First-principles data

| Formula | Functional | Remark | Result |
|---|---|---|---|
| Si1−xGex (x = 0.90625)/ZnS0.625Se0.1875Te0.1875 interface (substrate: GaAs(110)) | HSE06+SOC | - | hole barrier from the first layer into the second 1.48 eV; computed first layer's gap 0.745 eV; computed second layer's gap 2.25 eV |
| Al0.75Ga0.25N/AlN on AlN(10−10) | HSE06+SOC | this method failed a lab check: barrier for holes | hole barrier from the first layer into the second 0.251 eV |
| Cd0.3125Mg0.6875S/In0.0625Al0.4375Ga0.5As on Ge(110) | HSE06+SOC | - | hole barrier from the first layer into the second -2.00 eV; computed first layer's gap 3.52 eV; computed second layer's gap 1.85 eV |
| BaTiO3/Ba0.5Ca0.5TiO3 on Ba0.5Ca0.5TiO3(001) | a dielectric-dependent hybrid+SOC | - | hole barrier from the first layer into the second 0.111 eV; computed first layer's gap 3.20 eV; computed second layer's gap 3.39 eV |